Q: What does DFT-PBEsol give for Pb<sub>4</sub>SSe<sub>2</sub>Te (R3m) (+3% biaxial strain in the (11-20) plane, other dimensions held) (remark: without LO-TO splitting)?
A: The top optical phonon is 186 cm⁻¹.

Task: estimate the DFT-PBEsol result for MgTa<sub>2</sub>C (P6<sub>3</sub>/mmc).
Answer: density of states within about 0.2 eV of the Fermi level 0.361 states/eV per atom, shear modulus (Hill average) 91.68 GPa, Young's modulus (Hill average) 228.6 GPa, elastic constant C11 303.7 GPa, elastic constant C12 128.2 GPa and elastic constant C13 70.41 GPa

Q: What does PET-OMat-S (machine-learned potential) give for RbZnP (P6<sub>3</sub>/mmc)?
A: The volume is 27.0 Å³ per atom.

Q: What does DFT (LDA) give for CrIrSe (Cmcm)?
A: The density of states within about 0.2 eV of the Fermi level is 0.438 states/eV per atom.

Q: What does DFT (LDA) give for ScPdAu<sub>4</sub> (C2/m)?
A: The computed band gap is 0.00 eV.

Q: What does PET-MAD-S 1.6 (machine-learned potential) give for Sn<sub>5</sub>GeC<sub>4</sub> (Imm2)?
A: The volume is 17.9 Å³ per atom.

Task: estimate the HSE06+D3(BJ) result for ZrAuCl<sub>6</sub> (P-1) (-2% biaxial strain in the (010) plane).
Answer: volume 24.0 Å³ per atom

Q: What does vdW-DF-cx give for MgZn2S3 (I-4m2) (+2.25% shear strain between [001] and [110])?
A: The energy relative to the unstrained cell is 1.139 meV/atom and the shear stress is 0.782 GPa.

Task: estimate the GFN1-xTB (tight binding) result for wurtzite beryllium telluride (at 2 GPa).
Answer: lowest optical phonon at the zone centre (negative if imaginary) 86.68 cm⁻¹

Task: estimate the PET-OMat-S+D3(BJ) (machine-learned potential) result for orthorhombic potassium niobate (-1.6% biaxial strain in the (010) plane).
Answer: energy relative to the unstrained cell 6.749 meV/atom and mean in-plane stress, positive in tension -5.188 GPa

Q: What does DFT (r2SCAN) give for NbMo4 (R-3m)?
A: The lowest optical phonon at the zone centre (negative if imaginary) is 206.9 cm⁻¹.

Task: estimate the PBEsol+SOC result for InGaSb<sub>2</sub> (Pmm2) (remark: doubtful).
Answer: mean Fermi velocity 9.974 10⁵ m/s

Q: What does OFR2 give for MgPtSi (P4/nmm)?
A: The density of states within about 0.2 eV of the Fermi level is 0.534 states/eV per atom.

Q: What does WC give for CdZn<sub>4</sub>SSe<sub>4</sub> (I-4m2)?
A: The lowest optical phonon at the zone centre (negative if imaginary) is 30.15 cm⁻¹.

Task: estimate the B3LYP result for Ca2SnS3 (Immm).
Answer: computed band gap 2.49 eV

Q: What does r2SCAN-L give for AuGeBi (P3m1)?
A: The density of states within about 0.2 eV of the Fermi level is 0.500 states/eV per atom and the mean Fermi velocity is 10.73 10⁵ m/s.

Q: What does HISS+SOC give for Re3Si4 (I4/mmm) (at 16 GPa)?
A: The computed band gap is 0.00 eV.

Task: estimate the DFT (LDA) result for ZrP<sub>2</sub>O<sub>6</sub>F<sub>2</sub> (P-3m1) (+1% biaxial strain in the (0001) plane).
Answer: volume 12.9 Å³ per atom

Task: estimate the r2SCAN+rVV10 result for CdGeI4 (P2/m).
Answer: density 5.346 g/cm³, mean distance to the nearest neighbour 2.997 Å, mean distance from Ge to its 6 nearest neighbours 3.002 Å and mean distance from Cd to its 6 nearest neighbours 2.997 Å

Q: What does rVV10 give for TiSeTe (P6<sub>3</sub>mc)?
A: The volume is 25.9 Å³ per atom.

Q: What does hybrid DFT (HSE06) give for Sc<sub>2</sub>RuAl (P4/mmm) (at 1.5 GPa)?
A: The volume is 17.6 Å³ per atom.

Task: estimate the hybrid DFT (HSE06) result for CdSb<sub>2</sub> (P-3m1).
Answer: bulk modulus 40 GPa

Q: What does hybrid DFT (HSE06) give for SmNi2P2 (Fmmm)?
A: The net moment is 0.00 μB per atom.

Task: estimate the rVV10 result for SnSbTe<sub>3</sub> (P2<sub>1</sub>/m) (remark: without LO-TO splitting).
Answer: top optical phonon 152 cm⁻¹